When tetragonal (P42/nmc) HfO2 with Sn on 6.25% of the cation sites (clamped to the polar phase's (111) plane at -2% biaxial strain, in its own lowest orientation, one quasi-random Hf30Sn2O64 cell) is calculated with DFT-LDA (remark: the same calculation in r2SCAN+rVV10 missed its lab check; the tetragonal cell is distorted, and is tetragonal only on average), the mean static relative permittivity at constant strain is 22.1, the static relative permittivity perpendicular to the film plane, strain held fixed, 4-fold axis inclined about 55° to the normal is 17.8, the lowest principal low-frequency permittivity at constant strain, electronic plus ionic is 16.3, the intermediate principal value of the clamped static dielectric tensor is 20.6 and the largest principal static ε_r at constant strain is 29.3.

We ran RPBE on a Co_{Rh} center in rhodium aluminide (#221) (remark: not checked against measurements; it's magnetic in only some functionals) and found that its formation energy relative to the most stable Co site in the extreme Rh-rich limit, where a native defect has zero formation energy is 0.62 eV, its formation energy relative to the most stable Co site in the extreme Al-rich limit, where a native defect has zero formation energy is 0.00 eV and its relative formation energy of Co (most stable site = 0) at chemical potentials midway between the two limits is 0.00 eV.

When Cu adatom on a free-standing 1T-PtSe2 monolayer with a nearest-neighbour Se divacancy across the layer, one vacancy in the top and one in the bottom face is calculated with RPBE on r2SCAN+rVV10 geometries (remark: not checked against measurements; may not be converged; leaving the opening costs more), the energy barrier for passing through the monolayer from the landing site is 1.03 eV.

When a threefold-coordinated Si atom with one dangling bond and three Si neighbours, near the interface between SiO2 and Si(001) (0.8 Å into the Si from interface 2) is calculated with HSE (remark: one site in one model), the net magnetic moment (spin only) in charge state 0 is 1 Bohr magnetons, the nearest-neighbor distance of the Si atom, to Si, charge state 0 is 2.317 Å, the IAO atomic charge of Si for the defect in charge state 0 is -0.03 e and the max. Hirshfeld spin per atom (Si, q = 0) is 0.57 Bohr magnetons.

We ran r2SCAN+rVV10 on a surface N atom (bonded to H, N and Al; accepting 2 H bonds from N, donating an H bond to N; level with the adsorbate-free surface's top heavy atom) beside reacted XeF2 (split into Xe (with no bond to the surface), F (with no bond to the surface) and F (on Al)) on AlN(0001), with NH2 on three in four of the top Al atoms and NH3 on the rest (coverage 1.00 per nm²) (remark: the slab has an unscreened polarization field; other products may be lower) and found that its bond distance R(N–H) is 1.01 Å, its d_N-N is 1.44 Å, its bond distance R(N–Al) is 1.85 Å, its shortest HB length r_HB (H to acceptor, accepted from N–H) is 1.79 Å and its length of the hydrogen bond donated to nitrogen, measured between H and the acceptor is 2.13 Å.

We ran optB88-vdW//rev-vdW-DF2 on the reaction Mo((CH3)3CN)2(N(CH3)2)2(NH2)* → Mo((CH3)3CN)2(N(CH3)2)(NH2)* + N(CH3)2* on Mo/N-terminated β-Mo2N(001) (remark: this method puts whole depositions too far uphill) and found that its reaction energy with each species adsorbed separately is -1.88 eV.

We ran ωB97M-V/SMD//B3LYP-D4 with no outer waters on aqueous [Ru(C3H2O4)(OH)(H2O)3] (octahedral, doublet, ligand bound by 2 carboxyl O; ligand, in any protonation state: malonate) and found that its Wiberg bond order, Ru–carboxyl O (minimum) is 0.41, its maximum Ru–O(carboxyl) Wiberg bond index (WBI) is 0.49, its WBI(Ru–OH) is 0.75, its smallest Ru–O(water) Wiberg bond index (WBI) is 0.26 and its greatest Ru–O_w Wiberg index among the water ligands is 0.30.

When a free-standing rutile (P42/mnm) TiO2(101) slab with 6 cation layers (2×1 cell, with 2 HCl taken up on each face per 50 Å² cell) is calculated with r2SCAN+rVV10 (remark: not checked against measurements; sensitive to the arrangement of H; the k-mesh can miss a band edge), the E_vac − E_VBM averaged over both surfaces is 8.11 eV, the E_ea averaged over the two sides is 5.65 eV and the calculated band gap (counting any surface states) is 2.46 eV.